Calculated properties

Formula, Symmetry, Case, Method, Remark, Result
single-electron reduction [Ru(C₆H₅O₇)(H₂O)₃] → [Ru(C₆H₅O₇)(H₂O)₃]⁻ in aqueous solution, -, "ligand, in any protonation state: citrate", ωB97M-V/C-PCM//B3LYP-D4 with no outer waters and a literature proton hydration energy, the same calculation in ωB97M-V/SMD missed its lab check, standard reduction potential vs. SHE 0.00 V
"NO adsorbate on NiAl(100), Al-terminated", -, -, r2SCAN+rVV10//rev-vdW-DF2, the same calculation in rev-vdW-DF2 missed its lab check on binding energies, adsorption free energy in the harmonic approximation at 200 °C and 10 Pa -2.84 eV; adsorption free energy in the harmonic approximation at 300 °C and 10 Pa -2.58 eV; adsorption free energy in the harmonic approximation at 400 °C and 10 Pa -2.32 eV
V_N near the Al₂SiO₅/GaN(0001) interface, -, "3.5 Å into GaN from interface 2, N-polarity (0001̄) face of GaN touching Al₂SiO₅, 4 bonds to Ga", HSE06, one site in one model; a metastable level; not converged with the cell's size; an unsure charge correction; this method missed its lab check, "thermodynamic charge transition level ε(+3/+2) referenced to the GaN valence band maximum 1.41 eV; depth of the (+3/+2) level below the GaN conduction band minimum 1.80 eV; ε(+3/+2) − E_VBM, a-Al₂SiO₅ 2.36 eV; E_CBM(a-Al₂SiO₅) − ε(+3/+2) 3.35 eV; thermodynamic charge transition level ε(+2/+1) referenced to the GaN valence band maximum 1.12 eV; depth of the (+2/+1) level below the GaN conduction band minimum 2.09 eV"
GaP, F4̄3m, "C_P at the Ga core of the 30° Shockley partial dislocation, Burgers vector 1/6⟨112⟩, line along ⟨110⟩, glide plane (111), core structure: glide set, with its core atoms paired along the line, one defect per 15.4 Å of line", r2SCAN, "this method missed its lab check in Si; includes the potential of a charged line, which depends on the cell", "defect–dislocation interaction energy at defect charge q = -1, with attraction counted as positive 0.09 eV"
"AlN(10-10), with one NH2 on each top Al and one H on each top N", -, "band of the rock of NH2 bonded to Al (mixed with the Al-N stretch of NH2 bonded to Al; 2 modes per cell) at the reacting site after the step N-H* + MoO2Cl2 → N-MoO2Cl* + HCl, 0.9 nm² cell", rev-vdW-DF2, not checked against measurements; the product may have lower forms, infrared band strength per cell for out-of-plane polarisation 14 km/mol
bare Ir(111), -, "ordered monolayer of the carboxylic acid C13H10O2 (R-COOH → RCOO* + ½ H2, R = biphenyl-4-yl), 4.49 molecules per nm², 2 per cell", optB88-vdW on rev-vdW-DF2 geometries, not checked against measurements; noisy by about 0.05 eV, φ (uncoated substrate) 5.78 eV
(101)-oriented alpha-cristobalite SiO₂ with 4.9 Q3 Si-OH surface sites per nm², -, "band of the Si-O stretch of OH bonded to Ru and Si (one mode per cell) at the reacting site after the step O-H* + Ru(EtCp)(dmpd) → O-Ru(EtCp)* + Hdmpd (dmpd = 2,4-dimethylpentadienyl), 1.6 nm² surface cell", rev-vdW-DF2, such values missed their lab check in r2SCAN+rVV10; the product may have lower forms, harmonic wavenumber 821 cm⁻¹
reaction S(O)₂(OH)(OOH) + Ge(OH)₂(GeH₃)₂ → H₂SO₄ + Ge(OH)₂(GeH₃)(OGeH₃) in aqueous solution, -, "1 molar in pure water, molecules treated as undissociated, explicit solvent omitted", LC-ωPBE-D3(BJ)/SMD//B3LYP-D4, checked against only a few measurements, ΔG of reaction (25 °C) -402.7 kJ/mol
"bare, unpassivated (110) GaAs", -, "C atom (bonded to H and 2 C; C-C 1.38 to 1.41 Å) of intact adsorbed Pt(MeCp)Me3, 0.74 nm⁻² coverage", r2SCAN ΔSCF on r2SCAN+rVV10 geometries, "not checked against measurements; partly dissociated, with a bond stretched by over 18%", "core-level C 1s binding-energy shift (relative to C bonded to H, 2 C and Pt in gaseous Pt(MeCp)Me3, 1.43, 1.43 and 2.33 Å from its heavy neighbours) -1.14 eV; initial-state part of the C 1s shift (relative to C bonded to H, 2 C and Pt in gaseous Pt(MeCp)Me3, 1.43, 1.43 and 2.33 Å from its heavy neighbours) 0.14 eV; final-state (screening) part of the C 1s shift (relative to C bonded to H, 2 C and Pt in gaseous Pt(MeCp)Me3, 1.43, 1.43 and 2.33 Å from its heavy neighbours) -1.28 eV"
amorphous InGaZnO₄ surface carrying 6.9 × 10¹⁴ OH/cm², -, "band of the rock of SiH3 bonded to O (2 modes per cell) at the reacting site before the step O-H* + O-SiH3* → (O)2SiH2* + H2 (earlier: SiH3(NiPr2) binds at O-H and loses NiPr2 as HNiPr2), 1.2 nm² surface cell", r2SCAN+rVV10, "one small patch, and a learned potential made the glass", participation of the named motion in the band 74 %
clean W(110), -, "band of the C-O stretch of O bonded to C and two W (the higher in wavenumber of 2 such; one mode per cell) at the reacting site after the step Mo(CO)6 → Mo(CO)5* + CO*, 1.1 nm² surface cell", r2SCAN+rVV10, such values missed their lab check in r2SCAN+rVV10; the product may have lower forms, harmonic wavenumber 1389 cm⁻¹
"hydroxylated monoclinic HfO2(-111), with 2.3 terminal OH and 2.3 bridging OH per nm²", -, "surface Hf atom (bonded to 6 O, and to O of the adsorbate; 1.6 Å below the adsorbate-free surface's top heavy atom) beside the adsorbed product of the step O-H* + O-AlMe(OiPr)* → (O)2Al(OiPr)* + CH4 (earlier: AlMe2(OiPr) monomer binds at O-H and loses Me as CH4), coverage 0.76 per nm²", HSE06 ΔSCF on r2SCAN+rVV10 geometries, "its lab check passed, but had no case like this; its calibration, in a metal, may not carry over; the product may have lower forms; less sure for a transition metal in a compound", "Hf 4f7/2 core ionization energy (relative to the vacuum level of the surface with no adsorbate, calibrated using one experimental peak) 21.59 eV"
"initially bare tetragonal SrTiO3(001), TiO2-ended, after adsorbing 7.4 HF per nm²", -, 1.21 nm² cell, r2SCAN+rVV10, "a rebuilt layer, which a real surface needn't reach", average Bader charge on added F atoms bonded to 2 Sr and 2 Ti -0.81 e; mean length of the F–Sr bonds of added F bonded to 2 Sr and 2 Ti 2.596 angstrom; mean F–Ti interatomic distance for added F bonded to 2 Sr and 2 Ti 2.127 angstrom
Ti adatom on Pt(100), -, -, transition-state theory on PBEsol with r2SCAN+rVV10's prefactor, "the same calculation in r2SCAN+rVV10 missed its lab check on barriers; the adatom is metastable, as it's lower once it enters or rearranges the surface", "rate constant k_hop(25 °C) per path, easiest direction 2.4e-11 s⁻¹; rate constant k_hop(100 °C) per path, easiest direction 1.1e-06 s⁻¹; rate constant k_hop(250 °C) per path, easiest direction 0.23 s⁻¹; rate constant k_hop(400 °C) per path, easiest direction 200 s⁻¹"
amorphous Ga-Zn-O with Ga:Zn = 2:1, -, "O atom (bonded to 3 Ga; to 2 Ga and 1 Zn without the defect; 1.93 Å from the defect) at an O vacancy (charge 0; the missing O was bonded to 3 Ga; nearest metals Ga at 1.5 Å, Ga at 1.9 Å, Ga at 2.2 Å, Ga at 3.1 Å and Zn at 3.4 Å)", r2SCAN, not checked against measurements; a learned potential made the glass; includes a lasting rearrangement of the glass; with the core hole its sign may differ, "initial-state O 1s core-level binding energy shift relative to the O average in the defect-free film 0.13 eV; O 1s binding energy shift in the initial-state approximation, relative to the same atom without the defect -0.32 eV"
Ni₃Si, Pm3̄m, "Os impurity, element-rich limits at μ_i = μ_i(pure element) or where a vacancy formation energy reaches zero, other compounds neglected", optB86b-vdW on r2SCAN geometries, the same calculation in r2SCAN missed its lab check, "equilibrium E_a for Ni-vacancy-assisted diffusion from the ground-state site, Ni-rich 2.69 eV; equilibrium activation energy Q for diffusion via Ni vacancies in the Si-rich limit, measured from its lowest-energy site 2.02 eV"
fluorine substituting for oxygen in amorphous indium gallium zinc oxide (In:Ga:Zn = 1:3:2), -, "3-fold O site, pre-defect distances 1.84/1.85 Å to Ga and 1.99 Å to Zn", HISS, a learned potential made the glass; not checked against measurements; one site in one model; it settled at another place or with other bonds, "Fermi level, counted upwards from the conduction band minimum, at which the ion takes two electrons and parts into a neutral O vacancy and a distant ion (charge +1) -0.20 eV"
single W adatom on Cu(100) with Mg in a quarter of its top layer, -, -, transition-state theory on r2SCAN+rVV10, "not checked against measurements; a lower route may have been missed; the adatom is metastable, as it's lower once it enters or rearranges the surface; functionals disagree on its spin; the added element's arrangement is assumed", "rate constant k_hop(25 °C) per path, easiest direction 0.33 s⁻¹; rate constant k_hop(100 °C) per path, easiest direction 130 s⁻¹; rate constant k_hop(250 °C) per path, easiest direction 120000 s⁻¹; rate constant k_hop(400 °C) per path, easiest direction 5.4e+06 s⁻¹"
HfN, Fm-3m, Ga migration by the interstitial mechanism, r2SCAN, -, net Bader charge of the Ga atom in the transition state -0.24 e; μ(Ga) at the transition state 0 μ_B; transition-state relaxation volume 26.7 Å^3; closest Ga-N contact in the saddle-point configuration 1.89 angstrom; closest Ga-Hf contact in the saddle-point configuration 2.27 angstrom
gaseous RuO2I, -, name: iododioxoruthenium, binary-encounter-Bethe (BEB) theory on G0W0 levels//ωB97X-D3(BJ), not checked against measurements, electron-impact ionisation rate coefficient for Maxwellian electrons at kT = 2 eV 3.6e-16 m³/s; electron-impact ionisation rate coefficient for Maxwellian electrons at kT = 3 eV 2.9e-15 m³/s; electron-impact ionisation rate coefficient for Maxwellian electrons at kT = 5 eV 1.9e-14 m³/s; electron-impact ionisation rate coefficient for Maxwellian electrons at kT = 10 eV 9.2e-14 m³/s
rutile (TiO₂), -, "H–Ga complex (Hᵢ–Ga(Ti)), charge -1, spin 1/2, about C1 symmetry, nucleus: H with 1 O at 0.98 Å, part of the defect, 5.62 Å from the atom with the most spin", HSE06, -, A_iso(¹H) 0.00 MHz; ¹H dipolar hyperfine coupling T (A∥ = a_iso + 2T) 0.37 MHz; atomic spin population (Voronoi partitioning) 0.000 electrons
bare Ru(0001), -, "band of the rock of CH3 bonded to three Ru (the higher in wavenumber of 2 such; one mode per cell) at the reacting site after the step AlMe2(OiPr) → AlMe(OiPr)* + Me*, 1.0 nm² cell", rev-vdW-DF2, not checked against measurements; the product may have lower forms, infrared band strength per cell for out-of-plane polarisation 0.5 km/mol
zircon-type HfSiO₄, -, "Mn incorporated on the Hf sublattice (Mn(Hf)), charge -2, spin 5/2, about D2d symmetry, nucleus: O with 1 Si at 1.60 Å, 1 Hf at 2.03 Å and 1 Mn at 2.42 Å, 2.42 Å from the atom with the most spin, mean of 4 alike", HSE06, -, smallest-magnitude principal value of the ¹⁷O hyperfine tensor -3.38 MHz; principal component of A(¹⁷O) with the second-largest magnitude -3.59 MHz; principal component of A(¹⁷O) with the largest absolute value -6.91 MHz; core contribution to the ¹⁷O Fermi contact term 0.45 MHz
Si, -, "substitutional Br (Br(Si)), q = +2, 1 unpaired spin", r2SCAN, "rough, as an atom is too loosely held to be harmonic", Br self-force constant along the softest principal axis 1.5 eV/Å²; on-site force constant of Br along the intermediate principal axis 1.5 eV/Å²; on-site IFC of Br (stiffest axis) 2.5 eV/Å²
amorphous In-Ga oxide (In:Ga = 1:5), -, "O atom (bonded to 2 Ga; 3.57 Å from the defect) at interstitial H (charge +1; as a hydroxyl; nearest metals Ga at 2.5 Å, In at 2.6 Å, Ga at 2.6 Å, Ga at 2.7 Å and In at 2.8 Å)", HSE06 on r2SCAN geometries, "such values missed their lab check; a learned potential made the glass; the sign means little, as η is near 1", nuclear quadrupole coupling constant C_Q of ¹⁷O -5.09 MHz
adsorbed Al monomer on Ti(0001) stretched biaxially by 3%, -, -, PBEsol, -, "nearest-neighbor Ti distance at the saddle point of the minimum-barrier hop 2.54 angstrom; Δz from the clean surface's topmost atom, at the saddle point of the hop with the lowest activation energy 1.94 angstrom; magnitude of the adatom's Hirshfeld magnetic moment (spin only) at the easiest hop's transition state 0.01 μ_B"
gas-phase oxidative addition Ru(cymene) + H2S → RuH(cymene)(SH), -, cymene: p-cymene, ωB97X-D3(BJ), -, S···H distance for the cleaved bond in the product 2.66 angstrom; Mayer bond order of the broken S-H bond in the product 0.04; length of the newly formed Ru–S bond in the product 2.24 angstrom; BO_Mayer(Ru–S) of the new bond in the product 1.15; length of the newly formed Ru–H bond in the product 1.61 angstrom; BO_Mayer(Ru–H) of the new bond in the product 0.91
Si on Al's site near the interface of amorphous Al2O3 on amorphous InGaZn4O7, -, "0.8 Å into the amorphous Al2O3 from interface 1, at a site bonded to 4 O, Fermi level at the VBM of amorphous InGaZn4O7, against Si and fcc Al", HISS, one site in one model; a hybrid's energy for a metal is a doubtful reference; not checked against measurements, formation energy (q = +1) -2.40 eV
amorphous In-Zn-O with In:Zn = 2:1, -, "Zn atom (bonded to 4 O; 2.61 Å from the defect) at interstitial H (charge -1; as a hydroxyl; nearest metals In at 2.4 Å, In at 2.5 Å, In at 2.6 Å, Zn at 2.6 Å and In at 2.9 Å)", r2SCAN, "such values missed their lab check; a learned potential made the glass; the structure isn't a minimum in HSE06; it may ionize in a larger cell; metals trap two of the electrons, and in HSE06 such forms are almost never as stable as charge +1; includes a lasting rearrangement of the glass; the sign means little, as η is near 1", C_Q (e²qQ/h) of ⁶⁷Zn 15.7 MHz; EFG asymmetry parameter η 0.91
gaseous Co(CO)(NO)(thf), -, name: carbonyl(nitrosyl)(tetrahydrofuran)cobalt, ωB97M-V//ωB97X-D3(BJ), "not checked against measurements; spin-contaminated; not a one-electron transition, so may not be a spectrum's first strong band", anion vertical detachment energy (anion consists of loosely bound fragments) 2.19 eV
clean Co(0001), -, "surface Co atom (bonded to 9 Co, and to Cl of the adsorbate; 0.1 Å above the adsorbate-free surface's top heavy atom; one of 5 alike) beside the adsorbed product of the step AlCl3 → AlCl2* + Cl*, 1.19 nm⁻² coverage", r2SCAN ΔSCF on r2SCAN+rVV10 geometries, "its lab check passed, but had no case like this; its calibration, in a metal, may not carry over; the product may have lower forms; about the mean of a spin-split line", "E_B(Co 2p3/2) (E_F = 0, calibrated to one experimental line) 778.28 eV"
the gas-phase dissociation LaCl3(SMe2) → LaCl3 + Me2S, -, -, CCSD(T)//ωB97X-D3(BJ), not checked against measurements, bond dissociation energy at 0 K 1.08 eV